First-principles data

Calculations on a neutral Ag vacancy (site 1 of 3) in Ag5Al3 (C2/m) (24-atom cell, Ag-rich) with PET-OMat-S (machine-learned potential) yield a ΔE_f of 0.6 eV.
With SevenNet-l3i5 (machine-learned potential), we obtain for Al2ScLaO6 (100) (Imm2) (d_slab = 7.9 Å) (remark: doubtful: the cell's symmetry or starting geometry may have kept it from a lower structure) a surface energy per unit area of 1.5 J/m^2.